Crystal; Space group; Case; Method; Ionization potential [eV]
Cd4HgSe2Te3; R3m, no. 160; (010)-oriented surface, film thickness 6.7 Å; r2SCAN+D3(BJ); 5.53
CuV2F12; P-1, no. 2; freestanding sheet, number of layers: 2; BEEF-vdW; 8.49
CaSn2Te3; P-3m1, no. 164; (10-10)-oriented surface, film thickness 3.9 Å; TASK; 4.75
CaAgAsO4; I-4, no. 82; (100)-oriented surface, film thickness 13.9 Å; GGA-PBEsol; 5.71